Calculated properties

Formula	System	Functional	Remark	Result
P-doped silica glass (PSG, atomic P/Si = 1/8, Si32P4O74 supercell)	reaction Si-O + H2S → Si-SH + H-O of one molecule with one Si-O bond, mean over 3 typical bonds	r2SCAN on r2SCAN+rVV10 geometries	barely checked against measurements; the glass is a bond-switching model; probably about 0.2 eV too low, to judge by coupled cluster on molecules	reaction barrier measured from the free molecule and the empty glass 2.67 eV; ETS − E(lowest state of the molecule beside the bond) 2.00 eV
Re(0001) surface, no adsorbates or surface termination groups	reaction N2H4 → NHNH2* + H* (dissociative adsorption), 1.05 nm² cell	rev-vdW-DF2//r2SCAN+rVV10	not checked against measurements	adsorption energy of the reactant before it reacts (negative values mean binding) -1.55 eV; reaction energy relative to the separated reactants -2.60 eV